DFT results

* MgO (Fm-3m), Ga on Mg's site next to a vacancy of Mg, charge +1, spin 1, about C2v symmetry, nucleus: Mg with 6 O at 2.04 to 2.15 Å, 2.15 Å from the atom with the most spin, mean of 4 alike: DD-PBE0 on HSE06 geometries (remark: the isotropic part lacks core polarization) isotropic part of the ²⁵Mg hyperfine tensor 1.07 MHz, ²⁵Mg axial hyperfine parameter b (A∥ = a + 2b) -0.12 MHz
* amorphous In-Ga mixed oxide with a molar In-to-Ga ratio of 2:1, In atom (bonded to 6 O; 2.67 Å from the defect) at interstitial H (charge -1; as a hydroxyl; nearest metals Ga at 2.6 Å, In at 2.7 Å, In at 2.7 Å, In at 2.8 Å and Ga at 3.0 Å): r²SCAN (remark: not checked against measurements; a learned potential made the glass; it may ionize in a larger cell; metals trap two of the electrons, and in HSE06 such forms are almost never as stable as charge +1; without the cell's charged background, about 0.2 eV higher per unit of positive charge; with the core hole its sign may differ) initial-state In 1s core-level shift (CLS) from the mean In binding energy in the defect-free film 0.23 eV, In 1s binding energy shift without final-state effects, relative to the same atom in the absence of the defect 0.05 eV
* a-SiC:H (42 at.% H, Si40C44H60), reaction Si-C + CH3OH → Si-OCH3 + H-C of one molecule with one Si-C bond, at one 1.88 Å bond picked for a low transition state, with the attacked Si bonded to 4 C, and the leaving C to 4 Si at angles of 85°, 119° and 137° to the bond, with the molecule beside it, before it reacts: r2SCAN+rVV10 (remark: the glass is a bond-switching model) separation between the Si under attack and the departing C 1.88 Å, Si–O_mol distance at the attacked Si 5.11 Å, interatomic distance between the reacting molecule's O and the migrating H 0.97 Å, internuclear distance r from the migrating H to the leaving-group C 5.74 Å
* amorphous phase of In-Ga-Zn-O with 10:1:1 cation stoichiometry, In atom (bonded to 6 O; 3.91 Å from the defect) at an O vacancy with one H 2.1 Å away (charge -1; as H on metal; the missing O was bonded to 3 In and 1 Zn; the metals nearest to the vacant site are In at 1.6 Å, In at 1.8 Å, Zn at 2.4 Å, In at 2.8 Å and In at 3.5 Å): r²SCAN (remark: such values missed their lab check, which had only other elements; a learned potential made the glass; it may ionize in a larger cell; metals trap two of the electrons, and in HSE06 such forms are almost never as stable as charge +1) ¹¹⁵In quadrupolar coupling constant C_Q -310 MHz, electric-field-gradient (EFG) asymmetry η 0.59
* surface reaction CH3CH2OH_ads → CH2CH2OH_ads + H_ads on Ru(0001) with 4.9 × 10¹⁴ cm⁻² of preadsorbed C2H5, 1.02 nm² surface supercell: r2SCAN+rVV10//rev-vdW-DF2 (remark: the same calculation in rev-vdW-DF2 missed its lab check on clean surfaces' barriers; the layer has a lower arrangement that the search missed; the search may have missed a lower arrangement of the layer) activation energy from the adsorbed reactant 0.88 eV, transition-state energy relative to the separately adsorbed products 0.80 eV, transition-state energy referenced to the vapor-phase reactant 0.08 eV, transition-state energy relative to that on the clean surface, both referenced to the gas phase 0.53 eV
* clean W(110) single-crystal surface, ordered monolayer of the carboxylic acid C13H23F3O2 (R-COOH → RCOO* + ½ H2, R = 12,12,12-trifluorododecyl): rev-vdW-DF2 (remark: not checked against measurements; a small difference, which magnifies errors; at one density or more, a carboxylate has bent over, and binds through its carbon too) reaction energy ΔEr per molecule inserted into the monolayer (from 3.54 to 4.04 molecules/nm², negative if downhill) -1.8 eV, reaction energy ΔEr per molecule inserted into the monolayer (from 4.04 to 4.72 molecules/nm², negative if downhill) -3.6 eV
* alpha-GaN, P interstitial, uncharged, spin moment 1 μB per defect, 1e20 defects per cm³, 300 K, single-mode relaxation time approximation: PBEsol (partly with r2SCAN force constants) + T-matrix and Boltzmann transport (remark: the same calculation in r2SCAN missed its lab check; leaves out scattering by the defect's spin or reorientation; from a small supercell, whose images affect the defect strongly) upper cutoff frequency for 50% of the cumulative phonon thermal conductivity 1.9 THz, MFP below which phonons contribute 50% of the lattice thermal conductivity 760 nm
* polar orthorhombic (Pca21) Hf0.5Zr0.5O2 with Ga on 12.5% of the cation sites and compensating vacancies on 3.12% of the O sites, clamped to the polar phase's (111) plane at -2% biaxial strain, in its own lowest orientation, one quasi-random Hf14Zr14Ga4O62 cell: r²SCAN (remark: not checked against measurements; the best-oriented polar phase is strongly distorted) shortest edge length of the pseudo-cubic unit cell 5.016 Å, intermediate pseudocubic lattice constant 5.059 Å, max(apc, bpc, cpc) 5.234 Å
* m-ZrO2, complex formed by the O self-interstitial and a Ti-on-Zr substitution, lowest-energy configuration for each charge state: DD-r2SCAN (remark: not checked against measurements) relaxation volume in charge state +1 with the Fermi level at the valence band maximum 2.7 Å³, ΔV_rel (q = +1, EF = EC) 3.0 Å³
* β-Si3N4(0001) bearing 6.0 NH2 groups and 6.0 NH groups per nm², reaction N-H* + TaCl5 → N-TaCl4* + HCl (first ligand exchange), surface cell area 1.50 nm²: ωB97M-V//r2SCAN+rVV10 (remark: not checked against measurements) pre-reaction adsorption energy, negative when bound -1.63 eV
* hydroxyl-terminated α-Al2O3(0001) (15.3 μ-OH/nm²), band of the bend of OH bonded to two Al (mixed with the Al-O stretch of OH bonded to two Al; the 3rd highest in wavenumber of 4 such; 2 modes per cell) at the reacting site after the step O-H* + Hf(MeCp)2Me(OMe) → O-Hf(MeCp)2(OMe)* + CH4, 1.4 nm² supercell: r2SCAN+rVV10 (remark: such values missed their lab check in r2SCAN+rVV10; the product may have lower forms; less sure, as it couples to atoms that were held) min. harmonic freq. in the band 678 cm-1, max. harmonic freq. in the band 690 cm-1
* amorphous HfO2 with 6.7 F per nm², O atom (bonded to H and O, and to Hf of the surface; donating an H bond to F; one of 2 alike) of intact adsorbed H2O2, coverage 0.84 per nm²: PBEsol ΔSCF on r2SCAN+rVV10 geometries (remark: its lab check passed, but had no case like this; one small patch, and a learned potential made the glass; the surface is metastable, as it has a lower form; a bond of the surface opens; less sure, as electrons probably drifted into a level that the hole pulls down) EB(O 1s) (adsorbate-free surface E_vac = 0, calibrated to one experimental line) 540.58 eV, O 1s BE shift from the substrate signal 4.80 eV
* the reaction cyclo[C(CH3)N(CH3)SiN(CH3)]* → SiN(C(CH3)(NCH3))(CH3)* on Ni(111): harmonic transition-state theory on optB88-vdW//rev-vdW-DF2 (remark: the same calculation in rev-vdW-DF2 missed its lab check on barriers) log10 of the forward rate constant in s⁻¹ at 200 °C 8.6, log10 of the forward rate constant in s⁻¹ at 300 °C 9.3, log10 of the forward rate constant in s⁻¹ at 400 °C 9.9, log10 kr (s⁻¹) for the reverse reaction at 300 °C 6.1
* rutile TiO2 (P4_2/mnm), vanadium-on-Ti substitution, charge 0, spin 1/2, about C2v symmetry, nucleus: O with 2 Ti at 1.90 to 1.98 Å and 1 V at 1.96 Å, 1.96 Å from the atom with the most spin, mean of 4 alike: r2SCAN on HSE06 geometries (remark: its structure isn't quite that of the measured centre) nuclear quadrupole coupling constant of ¹⁷O -1.73 MHz, net spin within the atom's Voronoi cell 0.012 electrons
* 5-atom Cu nanocluster on the (100) face of Si0.5Ge0.5 (2×1 reconstruction, each dimer atom bearing one hydrogen atom): r2SCAN+rVV10 (remark: this method missed its lab check; reactions weren't searched for, so a lower one may exist) energy difference E(surface bonds broken) − E(lowest intact form) -1.91 eV
* a Ga vacancy near the interface of Al2SiO5 on GaN(0001), 4.1 Å into the GaN from interface 2, the N face, (000-1), of GaN against Al2SiO5, at a site bonded to 4 N: HSE06 (remark: one site in one model; the defect moves or rebonds away from this site; includes a wider rearrangement of the stack; not converged with the cell's size; an unsure charge correction; this method missed its lab check) thermodynamic charge transition level ε(+4/+3) referenced to the GaN valence band maximum 0.50 eV, depth of the (+4/+3) level below the GaN conduction band minimum 2.71 eV, thermodynamic charge-state transition energy (+4/+3) measured from the valence band top of amorphous Al2SiO5 1.45 eV, Ec − E(+4/+3), amorphous Al2SiO5 4.27 eV
* cubic Al3Sc (Pm-3m), zirconium atoms randomly occupying scandium lattice sites, Sc-site fraction 12%, overall site fraction 2.9/100, no phonons, direction-averaged: PBEsol + Kubo-Greenwood (remark: over 15% unsure, as the sampled cells differ; the extrapolation to zero broadening is over 20% unsure) ρ_res 4.4 μΩ cm, specific residual resistivity of the defects ρ0/c 1.5 μΩ cm per % of sites
* H interstitial near the amorphous La2O3/amorphous HfO2 interface, site in a-HfO2 at 5.2 Å from interface no. 1, bound to 1 O in the +1 state and to 3 Hf in the -1 state: HISS (remark: one site in one model; shallow levels aren't counted) energetically favored charge state with the Fermi level at the top of the valence band of amorphous La2O3 1 e, thermodynamically stable charge state for EF at the a-La2O3 CBM -1 e
* HfZrO4 (Pc), Al on Zr's site next to W on Hf's site, polar orthorhombic phase, Hf and Zr in alternate (001) planes, charge -1, spin 1, about C1 symmetry, nucleus: O with 1 W at 2.10 Å, 2 Zr at 2.15 to 2.27 Å and 1 Hf at 2.25 Å, 2.1 Å from the atom with the most spin: r2SCAN on HSE06 geometries (remark: the sign means little, as η is near 1) nuclear quadrupole coupling constant of ¹⁷O 1.45 MHz
* a bilayer of MoSSe (S-Mo-Se from the bottom) on MoSSe (Se-Mo-S from the bottom) in AbA AbA stacking, under a vertical pressure of 4 GPa, sites lettered from the bottom, anions in capitals: r2SCAN+rVV10 (remark: not checked against measurements) stacking energy (enthalpy) relative to AbA BcB 208.15 meV per unit cell, vertical separation between the closest atomic planes of neighboring layers 3.308 Å
* wurtzite AlN (P63mc), C on N's site next to O on N's site, charge +1, spin 1/2, about C1 symmetry, nucleus: Al with 3 N at 1.86 to 1.89 Å and 1 C at 2.04 Å, 2.04 Å from the atom with the most spin: DD-PBE0 on HSE06 geometries quadrupole coupling constant CQ(²⁷Al) 10.9 MHz, net spin within the atom's Voronoi cell 0.086 electrons
* the reaction Si2Cl6* → 2 SiCl3* on Ni/Si-terminated NiSi(111) precovered with 1.9 dmap per nm², 1.54 nm² cell, dmap: 1-dimethylamino-2-propoxide: r2SCAN+rVV10//rev-vdW-DF2 (remark: the same calculation in rev-vdW-DF2 missed its lab check on clean surfaces' barriers; the layer has a lower arrangement that the search missed; only an estimate, as no saddle converged) activation energy from the adsorbed reactant 1.73 eV, transition-state energy referenced to the vapor-phase reactant 1.15 eV
* B at the Σ7(111) twist GB in fcc Cu, one impurity atom per 1.16 nm²: r²SCAN (remark: not checked against measurements) segregation energy to the free surface from an interstitial site in bulk copper, solute left where cleavage leaves it (negative if bound) 0.26 eV
* orthorhombic LiIr3 (Imm2): PBEsol (remark: not checked against measurements) G/A (ballistic) across (111) 1.11 ×10¹⁵ S/m², orientation-averaged ballistic conductance per unit area 0.980 ×10¹⁵ S/m²
* cubic diamond (C), complex formed by O on a lattice site and Be on a lattice site, overall spin moment 1 μB when the defect charge is +1, 0 μB when it is 0: DD-r2SCAN (remark: such values missed their lab check) classical (Franck-Condon) emission energy for radiative electron capture at charge +1 4.70 eV, vertical electron photoionization energy of the defect in charge state 0 5.36 eV, vertical emission energy for radiative hole capture at charge state 0 0.23 eV, optical ionization energy (vertical) for hole detrapping from charge +1 0.89 eV
* fluorinated wurtzite ZnO(10-10) slab, 11.9 F per nm², Cl atom (bonded to Mo, and to 2 Zn of the surface) of intact adsorbed MoO2Cl2, adsorbate coverage of 0.75 per nm²: PBEsol ΔSCF on r2SCAN+rVV10 geometries (remark: its lab check passed, but had no case like this; the surface is metastable, as it has a lower form; partly dissociated, with a bond stretched by over 18%; at best metastable, as a reacted form is lower; a bond of the surface opens) EB(Cl 2p3/2) (adsorbate-free surface E_vac = 0, calibrated to one experimental line) 205.05 eV
* polar orthorhombic (Pca21) HfO2 with Sc on 6.25% of the cation sites and V on 6.25% of the cation sites, stress-free, one quasi-random Hf28Sc2V2O64 cell: r2SCAN+rVV10 (remark: not checked against measurements; uncertain, as one strain is very soft) bulk modulus K (VRH) 158 GPa, GH 98 GPa
* uncovered (110) face of tantalum, Cl atom (bonded to 3 Ta of the surface) of the adsorbed product of the step WCl5 → WCl4* + Cl*, adsorbate coverage of 0.81 per nm²: r2SCAN ΔSCF on r2SCAN+rVV10 geometries (remark: its lab check passed, but had no case like this; the product may have lower forms) Cl 2p3/2 core-level binding energy relative to EF (calibrated against one experimental peak) 199.81 eV
* zinc blende ZnO with Na on 8.33% of the cation sites and Y on 8.33% of the cation sites, stress-free, one quasi-random Zn40Na4Y4O48 cell: PBEsol (remark: not checked against measurements) relative energy with respect to the wurtzite phase 16.0 meV per formula unit
* gas-phase oxidative addition NbHCp2 + Si2H6 → NbH(SiH3)2Cp2: PBE0-D3(BJ)//ωB97X-D3(BJ) (remark: the same calculation in ωB97M-V missed its lab check on transition metals' reaction enthalpies) reaction enthalpy ΔHr (298 K) -168.5 kJ mol⁻¹
* amorphous In-Ga oxide (In:Ga = 1:5), In atom (bonded to 6 O; 4.00 Å from the defect) at an O vacancy holding one H (charge +1; as H on metal; the missing O was bonded to 1 In and 2 Ga; nearest metals Ga at 2.0 Å, In at 2.1 Å, Ga at 3.0 Å, Ga at 3.1 Å and Ga at 3.6 Å): HSE06 on r2SCAN geometries (remark: such values missed their lab check, which had only other elements; a learned potential made the glass) ¹¹⁵In quadrupolar coupling constant C_Q 198 MHz
* the reaction Si3H8* + Cl* → SiH3SiH2SiH2* + HCl* on Ru/Si-terminated CsCl-type RuSi(110) precovered with 7.2 Cl per nm², 0.97 nm² cell: harmonic transition-state theory on RPBE//rev-vdW-DF2 (remark: the surface itself rearranges; the layer rearranges into a higher form than its reference, and a lower one may exist; it may split as it lands; the barrier may be too high, as the path starts above the reactants' lowest state; the barrier may be too low, as DFT didn't follow the whole path) log10(kf/s⁻¹) at 200 °C, per site at unit coverages -9.2, log10(kf/s⁻¹) at 300 °C, per site at unit coverages -5.1, log10(kf/s⁻¹) at 400 °C, per site at unit coverages -2.3